First-principles data

crystal  space group  functional  result
monoclinic Pt6SiY2  C2/m  DFT (r2SCAN)  unscreened plasma energy of the conduction electrons 3.75 eV; minimum unscreened ħω_p over polarizations 3.52 eV; lowest-energy plasmon 12.89 eV; −Re(ε)/Im(ε) at a wavelength of 633 nm 0.08; fraction of incident sunlight absorbed by an opaque specimen 42 %; light transmittance τ_v of a 10 nm layer 21 %
tetragonal La5MgZn4  P4/mmm  DFT (r2SCAN)  unscreened plasma energy of the conduction electrons 3.55 eV; minimum unscreened ħω_p over polarizations 2.90 eV; lowest-energy plasmon 11.56 eV; −Re(ε)/Im(ε) at a wavelength of 633 nm 0.24; fraction of incident sunlight absorbed by an opaque specimen 37 %; light transmittance τ_v of a 10 nm layer 22 %
orthorhombic Ba2PtSn3  Pmm2  DFT (r2SCAN)  unscreened plasma energy of the conduction electrons 2.63 eV; minimum unscreened ħω_p over polarizations 2.03 eV; lowest-energy plasmon 10.84 eV; fraction of incident sunlight absorbed by an opaque specimen 54 %; light transmittance τ_v of a 10 nm layer 35 %; width of the hyperbolic region 0.00 eV
Sr3Ag4Au2  C2/m  DFT (r2SCAN)  unscreened plasma energy of the conduction electrons 4.72 eV; minimum unscreened ħω_p over polarizations 3.74 eV; lowest-energy plasmon 7.02 eV; −Re(ε)/Im(ε) at a wavelength of 633 nm 0.44; fraction of incident sunlight absorbed by an opaque specimen 39 %; light transmittance τ_v of a 10 nm layer 37 %
monoclinic Ge2SeTe3Y6  C2/m  r2SCAN+rVV10  unscreened plasma energy of the conduction electrons 3.54 eV; minimum unscreened ħω_p over polarizations 3.03 eV; lowest-energy plasmon 1.08 eV; transparency bandwidth above the plasmon resonance 0.00 eV; fraction of incident sunlight absorbed by an opaque specimen 63 %; light transmittance τ_v of a 10 nm layer 45 %
tetragonal Fe3Mn2Zn  P4/mmm  DFT (r2SCAN)  unscreened plasma energy of the conduction electrons 3.29 eV; minimum unscreened ħω_p over polarizations 2.52 eV; lowest-energy plasmon 12.48 eV; −Re(ε)/Im(ε) at a wavelength of 633 nm 0.27; fraction of incident sunlight absorbed by an opaque specimen 37 %; light transmittance τ_v of a 10 nm layer 20 %
trigonal Bi2LiPt  P-3m1  DFT (r2SCAN)  unscreened plasma energy of the conduction electrons 5.27 eV; minimum unscreened ħω_p over polarizations 3.93 eV; lowest-energy plasmon 14.24 eV; −Re(ε)/Im(ε) at a wavelength of 633 nm 0.36; fraction of incident sunlight absorbed by an opaque specimen 36 %; light transmittance τ_v of a 10 nm layer 21 %
hexagonal Ac2IRh2  P-6m2  r2SCAN+rVV10  unscreened plasma energy of the conduction electrons 2.03 eV; minimum unscreened ħω_p over polarizations 0.54 eV; lowest-energy plasmon 11.45 eV; interband absorption onset energy 0.58 eV; fraction of incident sunlight absorbed by an opaque specimen 52 %; light transmittance τ_v of a 10 nm layer 33 %
hexagonal AlB8NbSc2  P6/mmm  DFT (r2SCAN)  unscreened plasma energy of the conduction electrons 4.20 eV; minimum unscreened ħω_p over polarizations 3.92 eV; lowest-energy plasmon 21.38 eV; fraction of incident sunlight absorbed by an opaque specimen 46 %; light transmittance τ_v of a 10 nm layer 20 %; width of the hyperbolic region 0.00 eV
MoRhIr2  Ama2  DFT (r2SCAN)  unscreened plasma energy of the conduction electrons 5.00 eV; minimum unscreened ħω_p over polarizations 4.61 eV; fraction of incident sunlight absorbed by an opaque specimen 35 %; light transmittance τ_v of a 10 nm layer 8 %; width of the hyperbolic region 0.00 eV; average interband ε₂ between 800 and 2500 nm 52
CoIrZnAl  F-43m  DFT (r2SCAN)  unscreened plasma energy of the conduction electrons 5.08 eV; lowest-energy plasmon 20.31 eV; −Re(ε)/Im(ε) at a wavelength of 633 nm 0.32; fraction of incident sunlight absorbed by an opaque specimen 38 %; light transmittance τ_v of a 10 nm layer 24 %; average interband ε₂ between 800 and 2500 nm 30
Mg7Cu  P-6m2  DFT (r2SCAN)  unscreened plasma energy of the conduction electrons 6.33 eV; minimum unscreened ħω_p over polarizations 6.19 eV; lowest-energy plasmon 11.15 eV; −Re(ε)/Im(ε) at a wavelength of 633 nm 2.5; fraction of incident sunlight absorbed by an opaque specimen 14 %; light transmittance τ_v of a 10 nm layer 21 %
trigonal C2RhSr2  P-3m1  DFT (r2SCAN)  unscreened plasma energy of the conduction electrons 2.88 eV; minimum unscreened ħω_p over polarizations 1.84 eV; lowest-energy plasmon 3.19 eV; interband absorption onset energy 0.69 eV; transparency bandwidth above the plasmon resonance 0.00 eV; fraction of incident sunlight absorbed by an opaque specimen 63 %
MgPd2Au  Fm-3m  DFT (r2SCAN)  unscreened plasma energy of the conduction electrons 5.43 eV; −Re(ε)/Im(ε) at a wavelength of 633 nm 0.59; fraction of incident sunlight absorbed by an opaque specimen 36 %; light transmittance τ_v of a 10 nm layer 32 %; average interband ε₂ between 800 and 2500 nm 33
Hf2TiN3  I4/mmm  DFT (r2SCAN)  unscreened plasma energy of the conduction electrons 7.02 eV; minimum unscreened ħω_p over polarizations 3.88 eV; lowest-energy plasmon 3.22 eV; transparency bandwidth above the plasmon resonance 0.00 eV; −Re(ε)/Im(ε) at a wavelength of 633 nm 1.8; fraction of incident sunlight absorbed by an opaque specimen 23 %
trigonal C3TiZr2  P-3m1  DFT (r2SCAN)  unscreened plasma energy of the conduction electrons 3.46 eV; lowest-energy plasmon 16.79 eV; fraction of incident sunlight absorbed by an opaque specimen 51 %; light transmittance τ_v of a 10 nm layer 30 %; width of the hyperbolic region 0.00 eV; average interband ε₂ between 800 and 2500 nm 26
cubic BeFe2W  Fm-3m  DFT (r2SCAN)  unscreened plasma energy of the conduction electrons 3.22 eV; lowest-energy plasmon 17.81 eV; fraction of incident sunlight absorbed by an opaque specimen 43 %; light transmittance τ_v of a 10 nm layer 18 %; average interband ε₂ between 800 and 2500 nm 36
ScZrNiIr  F-43m  DFT (r2SCAN)  unscreened plasma energy of the conduction electrons 3.59 eV; lowest-energy plasmon 13.42 eV; −Re(ε)/Im(ε) at a wavelength of 633 nm 0.11; fraction of incident sunlight absorbed by an opaque specimen 44 %; light transmittance τ_v of a 10 nm layer 40 %; average interband ε₂ between 800 and 2500 nm 41
tetragonal Hf3Rh2Ta  P4/mmm  DFT (r2SCAN)  unscreened plasma energy of the conduction electrons 4.81 eV; minimum unscreened ħω_p over polarizations 2.48 eV; lowest-energy plasmon 20.13 eV; −Re(ε)/Im(ε) at a wavelength of 633 nm 0.57; fraction of incident sunlight absorbed by an opaque specimen 38 %; light transmittance τ_v of a 10 nm layer 32 %
hexagonal CuGe2In3Y3  P-62m  DFT (r2SCAN)  unscreened plasma energy of the conduction electrons 3.39 eV; minimum unscreened ħω_p over polarizations 3.32 eV; lowest-energy plasmon 13.68 eV; fraction of incident sunlight absorbed by an opaque specimen 44 %; light transmittance τ_v of a 10 nm layer 20 %; width of the hyperbolic region 0.00 eV
Mn3NPt antiperovskite  -  DFT (r2SCAN)  unscreened plasma energy of the conduction electrons 2.40 eV; fraction of incident sunlight absorbed by an opaque specimen 47 %; light transmittance τ_v of a 10 nm layer 23 %; average interband ε₂ between 800 and 2500 nm 26
orthorhombic CW2  Pnnm  DFT (r2SCAN)  unscreened plasma energy of the conduction electrons 6.34 eV; minimum unscreened ħω_p over polarizations 5.40 eV; −Re(ε)/Im(ε) at a wavelength of 633 nm 0.23; fraction of incident sunlight absorbed by an opaque specimen 36 %; light transmittance τ_v of a 10 nm layer 24 %; width of the hyperbolic region 0.00 eV
tetragonal In3RuSc4  P4/mmm  DFT (r2SCAN)  unscreened plasma energy of the conduction electrons 3.35 eV; minimum unscreened ħω_p over polarizations 2.89 eV; lowest-energy plasmon 12.85 eV; fraction of incident sunlight absorbed by an opaque specimen 45 %; light transmittance τ_v of a 10 nm layer 22 %; width of the hyperbolic region 0.00 eV
tetragonal Au2BaSnZn  I-4m2  DFT (r2SCAN)  unscreened plasma energy of the conduction electrons 4.45 eV; minimum unscreened ħω_p over polarizations 3.64 eV; lowest-energy plasmon 10.93 eV; −Re(ε)/Im(ε) at a wavelength of 633 nm 0.53; fraction of incident sunlight absorbed by an opaque specimen 37 %; light transmittance τ_v of a 10 nm layer 25 %